DFT results

Crystal & Space group & Case & Theory & Remark & Result \\
\hline
LaO$_6$Y$_3$ & R3 & neutral La vacancy defect ($\mathrm{Vac_{La}}$), periodic cell with 70 atoms & LDA & - & total spin moment m$_s$ of the cell 3 μB; maximum local spin moment 0.623 μB \\
ordered Cs$_{0.6}$Rb$_{0.4}$I & C2/m & (100)-oriented surface, t$_{film}$ = 15.3 Å & mBEEF & - & IP 5.28 eV \\
BaIrRhSi$_2$ & I-4m2 & - & BEEF-vdW & - & electronic density of states near the Fermi level (within about 0.2 eV) 0.258 states/eV per atom \\
MgO$_3$Si post-perovskite & - & Rh substituting for Mg ($\mathrm{Rh_{Mg}}$), 1-in-12 replacement & vdW-DF-cx & - & total spin moment m$_s$ of the cell 1 μB; maximum local spin moment 0.738 μB \\
Nb$_2$Te$_3$ & P2$_1$/m & (010)-oriented surface, t$_{film}$ = 8.9 Å & r2SCAN & - & electronic density of states near the Fermi level (within about 0.2 eV) 0.498 states/eV per atom \\
Hf$_3$Mn$_8$Nb & R3m & neutral Mn vacancy defect ($\mathrm{Vac_{Mn}}$) (site 3 of 4), 36-atom supercell, elemental reference states & PBEsol & - & E$_{form}$ 2.81 eV \\
Co$_3$Fe$_4$In$_4$IrTi$_4$ & P-43m & - & r2SCAN & - & density 9.282 g/cm^3; average distance from each atom to its closest neighbor 2.601 Å; unit-cell parameter a 6.059 Å; average distance between Ir and its 8 nearest neighbours 2.658 Å; average distance between Co and its 8 nearest neighbours 2.612 Å \\
PuBi & Fm-3m & Y substituting for Pu, 1 in 16 & LDA & - & electronic density of states near the Fermi level (within about 0.4 eV) 3.789 states/eV per atom; spin polarisation of the electronic states near the Fermi level 92.85 %; total spin moment m$_s$ of the cell 76 μB; maximum local spin moment 4.941 μB \\
Cu$_3$Pt & Pm-3m & W substituting for Pt ($\mathrm{W_{Pt}}$), 1-in-8 replacement & SCAN+rVV10 & doubtful: the average over energy may be far from the value at the Fermi level itself, and can even change the other way & electronic density of states near the Fermi level (within about 0.4 eV) 0.473 states/eV per atom \\
AlCo$_4$Fe$_3$ & P4/mmm & - & PBEsol+DMFT & - & largest persistent d-electron local moment in the paramagnet 2.463 μB; instantaneous d-shell moment (maximum over sites) 2.710 μB \\
Ni$_2$Zr$_5$ & C2/c & (001)-oriented surface, t$_{film}$ = 9.3 Å & SevenNet-0 (machine-learned potential) & - & surface energy per unit area 1.66 J/m² \\
Ca$_6$NSSn$_2$ & Fm-3m & Na substituting for Ca ($\mathrm{Na_{Ca}}$), 1-in-18 replacement & PET-OMAD-S (machine-learned potential) & - & ΔE$_{sub}$ 1.74 eV \\
In2AlGa3Te5Se & Cm & - & PET-OMAD-S+D3(BJ) (machine-learned potential) & - & V/N 28.4 A^3/atom \\
CrPd2Ag & P4/mmm & - & PBEsol & - & V/N 14.8 A^3/atom \\
Ga$_3$LaZn & P2$_1$/m & (001)-oriented surface, t$_{film}$ = 17.1 Å & PBEsol & - & surface energy per unit area 1.06 J/m² \\
Rh$_2$Sn & Pnma & (001)-oriented surface, t$_{film}$ = 8.0 Å & SOGGA & - & electronic density of states near the Fermi level (within about 0.2 eV) 1.102 states/eV per atom \\
MgZn3Se3Te & P3m1 & - & PBEsol & - & theoretical largest gap near E$_F$ 0.504 eV; theoretical occupied-unoccupied gap 0.504 eV \\
Al$_3$AuSi$_2$Y$_3$ & P31m & neutral interstitial Si ($\mathrm{Si_{i}}$), 27-atom supercell, elemental reference states & rMS-RPBEl & doubtful: it includes the strain energy of another functional's geometry & E$_{form}$ 3.23 eV \\
AgS$_2$Sb & Pnma & (100)-oriented surface, t$_{film}$ = 6.2 Å & HISS & - & IP 6.33 eV \\
CoNi$_2$Pd$_2$ & I4/mmm & neutral H in an interstitial position ($\mathrm{H_{i}}$), 25-atom supercell, elemental reference states & r2SCAN & - & E$_{form}$ 0.16 eV \\
Ni$_2$Ta$_3$ & I4/mmm & (110)-oriented surface, t$_{film}$ = 4.5 Å & HSEsol & - & electron work function 4.64 eV \\
Ba$_5$GaZn$_4$ & P4/mmm & (110)-oriented surface, t$_{film}$ = 5.6 Å & PBEsol & doubtful & electronic density of states near the Fermi level (within about 0.2 eV) 1.064 states/eV per atom \\
Ir$_2$Si & Fm-3m & - & PBEsol & - & electronic density of states near the Fermi level (within about 0.4 eV) 0.792 states/eV per atom \\
CoNiTa$_4$ & Cmme & - & PBEsol & - & heat of formation -0.26 eV atom⁻¹ \\